## CuP4O11 (P-1), neutral O vacancy, site 2i at 0.04 0.72 0.95, O-rich
r2SCAN meta-GGA results
formation energy: 3.37 eV

## beta-stannous selenide (Cmcm, No. 63), Sb(Sn)
r2SCAN+rVV10 with HSE06 band edges results
remark: By its imaginary polar vibration the perfect crystal would distort at 0 K, and these numbers are for the undistorted form
transition level above valence band (+1/0): 0.48 eV
transition level below conduction band (+1/0): 0.00 eV

## layered perovskite In₂La₂BaO₇, V(La), in the growth environment that most promotes this defect
r2SCAN with HSE06 band edges results
formation energy with Fermi level at valence band top (charge +1): 4.07 eV
formation energy with Fermi level at valence band top (charge 0): 4.44 eV
formation energy with Fermi level at valence band top (charge -2): 6.30 eV
formation energy with Fermi level at valence band top (charge -3): 7.29 eV

## ZnTe (zinc telluride) (F4̄3m, No. 216), Auᵢ diffusion, zinc-blende, 1+ charge state
r2SCAN meta-GGA results
remark: The lowest form's or the saddle's largest moves, in the smaller cell and then in HSE06, add up to over 0.8 Å, so HSE06's value is less sure
migration barrier (in all three dimensions): 0.28 eV

## Gd₀.₆₂₅Bi₀.₃₇₅VO₄ (I4₁/amd, No. 141), random mixed crystal
r2SCAN meta-GGA results
mixing energy: 1.3 meV/atom
interaction parameter: 0.033 eV per shared site
density: 5.78 g/cm³
volume above Vegard's law: 0.0 %

## Ag₀.₃₇₅Cu₀.₆₂₅InSe₂ (I4̄2d, No. 122), random mixed crystal
HSE06 hybrid DFT results
calculated band gap with spin-orbit coupling: 0.77 eV
calculated gap bowing: 0.08 eV

## zinc-blende aluminium arsenide, Be(Al)
r2SCAN with HSE06 band edges results
transition level above valence band (0/-1): 0.10 eV
transition level below conduction band (0/-1): 2.00 eV

## SrLiN(100) surface (P4₂/mmc, No. 131), a half layer of Li₂N termination above Sr₂N, from the bulk band edges
HSE06 hybrid DFT results
electron affinity: 1.95 eV

## AgZnGaTe3 (Cm), interstitial H, in the growth that favours it most
r2SCAN+rVV10 with HSE06 band edges results
formation energy with Fermi level at valence band top (charge +1): 1.31 eV
formation energy with Fermi level at valence band top (charge -1): 2.30 eV

## AgYSe₂(010) surface (P2₁2₁2₁, No. 19), Se termination above Se and YAg, from the bulk band edges
HSE06 hybrid DFT results
electron affinity: 4.25 eV

## MoAl₆Cd₄O₁₆ (I4̄3m, No. 217), V(O), on the 24g position, fractional coordinates 0.14, 0.14, 0.57
r2SCAN with HSE06 band edges results
remark: further charges may be stable
transition level above valence band (+2/+1): 2.90 eV
transition level below conduction band (+2/+1): 1.85 eV
transition level above valence band (+1/0): 3.19 eV
transition level below conduction band (+1/0): 1.56 eV

## Zn₃Sb₄O₆F₆(310) surface (I4̄3m, No. 217), F (out of O₂F₂) termination above O (out of O₂F₂), Sb, Zn₂F₂, Sb, OF₂ (out of O₂F₂) and ZnO₂, from the bulk band edges
r2SCAN meta-GGA results
electron affinity: 4.24 eV

## V₃SrO₈(101) surface (C2/m, No. 12), 2 O termination above 2 O and V, from the bulk band edges
HSE06 hybrid DFT results
ionization potential: 7.63 eV

## tellurobismuthite (dibismuth tritelluride), Sb(Te), Wyckoff site 6c, atomic coordinates 0, 0, 0.21
r2SCAN+rVV10 with HSE06 band edges results
transition level above valence band (0/-1): 0.00 eV
transition level below conduction band (0/-1): 0.85 eV

## Lu₃B₅O₁₂ (Pmna, No. 53), Si(B), Wyck. 4h, x/a = 0, y/b = 0.46, z/c = 0.15, allowed chemical potentials that minimize the defect's E_f
r2SCAN with HSE06 band edges results
remark: further charges may be stable
formation energy with Fermi level in mid gap: 0.19 eV

## D019 Co₃Mo(101̄1) surface (P6₃/mmc, No. 194), 2 Co termination above MoCo
r2SCAN meta-GGA results
outer atoms move out from slab middle (Co): -0.07 Å